Calculated properties

## La6IrP2Se3 (space group C2/m, no. 12)
r2SCAN+rVV10 results
wavelength (dip in reflectance): 740 nm
reflectance (dip in reflectance): 14 %

## MgNi4Sn5 (space group C2/m)
DFT (r2SCAN) results
wavelength (dip in reflectance): 400 nm
reflectance (dip in reflectance): 40 %

## Ba2Pt6ZnAs (space group C2/m)
DFT (r2SCAN) results
wavelength (dip in reflectance): 720 nm
reflectance (dip in reflectance): 47 %

## ThCr2Si2-type ScCo2Si2
DFT (r2SCAN) results
wavelength (dip in reflectance): 500 nm
reflectance (dip in reflectance): 38 %

## Y2MnAuC (space group P4/mmm)
DFT (r2SCAN) results
wavelength (dip in reflectance): 400 nm
reflectance (dip in reflectance): 38 %

## CoPtS4 (space group P2/m, no. 10)
r2SCAN+rVV10 results
wavelength (dip in reflectance): 720 nm
reflectance (dip in reflectance): 39 %

## NiRu5Ga6 (space group Immm, no. 71)
DFT (r2SCAN) results
wavelength (dip in reflectance): 410 nm
reflectance (dip in reflectance): 39 %

## Y2Ag2GeSi (space group P-6m2, no. 187)
DFT (r2SCAN) results
wavelength (dip in reflectance): 700 nm
reflectance (dip in reflectance): 55 %

## Ta4Ru5Al (space group P4/mmm, no. 123)
DFT (r2SCAN) results
wavelength (dip in reflectance): 650 nm
reflectance (dip in reflectance): 49 %

## ZrRhPdZn (space group F-43m)
DFT (r2SCAN) results
wavelength (dip in reflectance): 600 nm
reflectance (dip in reflectance): 38 %

## Ti2Zn2C (space group R-3m)
DFT (r2SCAN) results
wavelength (dip in reflectance): 440 nm
reflectance (dip in reflectance): 52 %

## Cr3Mn (space group P4/mmm, no. 123)
DFT (r2SCAN) results
wavelength (dip in reflectance): 570 nm
reflectance (dip in reflectance): 42 %

## ScMgRh (space group I4mm, no. 107)
DFT (r2SCAN) results
wavelength (dip in reflectance): 460 nm
reflectance (dip in reflectance): 41 %

## V3GaC2 (space group P63/mmc, no. 194)
DFT (r2SCAN) results
wavelength (dip in reflectance): 480 nm
reflectance (dip in reflectance): 45 %

## Hf2PTe (space group P63/mmc, no. 194)
DFT (r2SCAN) results
wavelength (dip in reflectance): 420 nm
reflectance (dip in reflectance): 34 %

## CaSnAs (space group P4/nmm)
r2SCAN+rVV10 results
wavelength (dip in reflectance): 740 nm
reflectance (dip in reflectance): 35 %

## Ag2PSe4 (space group Cmcm)
DFT (r2SCAN) results
wavelength (dip in reflectance): 730 nm
reflectance (dip in reflectance): 15 %

## Sr3Mg4Ga4 (space group Immm, no. 71)
DFT (r2SCAN) results
wavelength (dip in reflectance): 540 nm
reflectance (dip in reflectance): 43 %

## YAg3Pd4O12 (space group Im-3, no. 204)
DFT (r2SCAN) results
wavelength (dip in reflectance): 430 nm
reflectance (dip in reflectance): 37 %

## Ca2TaIr4Ge3 (space group P-4m2)
DFT (r2SCAN) results
wavelength (dip in reflectance): 500 nm
reflectance (dip in reflectance): 39 %

## Ca2Pd3Bi4 (space group I4/mmm, no. 139)
r2SCAN+rVV10 results
wavelength (dip in reflectance): 490 nm
reflectance (dip in reflectance): 38 %

## Ba2ZnPtO6 (space group Fm-3m)
DFT (r2SCAN) results
wavelength (dip in reflectance): 550 nm
reflectance (dip in reflectance): 9 %

## HfPd6Bi (space group P4/mmm, no. 123)
DFT (r2SCAN) results
wavelength (dip in reflectance): 630 nm
reflectance (dip in reflectance): 53 %

## NaHoPd6O8 (space group Pm-3, no. 200)
DFT (r2SCAN) results
wavelength (dip in reflectance): 550 nm
reflectance (dip in reflectance): 30 %

## Y6BiP2Se3 (space group C2/m, no. 12)
r2SCAN+rVV10 results
wavelength (dip in reflectance): 670 nm
reflectance (dip in reflectance): 18 %

## In3Se (space group Cmmm)
r2SCAN+rVV10 results
wavelength (dip in reflectance): 560 nm
reflectance (dip in reflectance): 51 %

## Pd3CdH (space group Pm-3m, no. 221)
DFT (r2SCAN) results
wavelength (dip in reflectance): 600 nm
reflectance (dip in reflectance): 51 %

## Sc2CuAu (space group P4/mmm, no. 123)
DFT (r2SCAN) results
wavelength (dip in reflectance): 480 nm
reflectance (dip in reflectance): 27 %

## Ca2Ag4InSn3 (space group P-4m2, no. 115)
DFT (r2SCAN) results
wavelength (dip in reflectance): 480 nm
reflectance (dip in reflectance): 45 %

## K2LiCdF6 (space group Fm-3m)
DFT (r2SCAN) results
wavelength (dip in reflectance): 650 nm
reflectance (dip in reflectance): 1 %

## Ba2NiRh (space group R3m, no. 160)
r2SCAN+rVV10 results
wavelength (dip in reflectance): 610 nm
reflectance (dip in reflectance): 42 %

## KSr2Nb3O9 (space group P-3m1)
DFT (r2SCAN) results
wavelength (dip in reflectance): 550 nm
reflectance (dip in reflectance): 0.0 %